Calculated properties

PET-OMat-S (machine-learned potential) gives Mg2SiGeN4 in Pc an isotropic aggregate VS of 5.042 km s⁻¹ and a Debye temperature from elastic wave velocities of 739.1 K.